formula	case	functional	remark	IR band strength lost per cell, taken as that of one line with the same peak amplitude [km/mol]
α-cristobalite SiO₂(101) slab bearing 4.9 single silanols (≡Si-OH) per square nanometer of surface	loss peak (mostly the O-H stretch of weakly hydrogen-bonded OH bonded to Si) in the infrared difference spectrum (after less before, reacting groups only, field normal to the surface, 20 cm-1 line width) of the step O-Ru(C5H5)* + H2O + H2O → O-Ru(OH)* + CpH + H2O (earlier: RuCp2 binds at O-H and loses Cp as CpH), 1.6 nm² cell	r2SCAN+rVV10	not checked against measurements; the product may have lower forms	11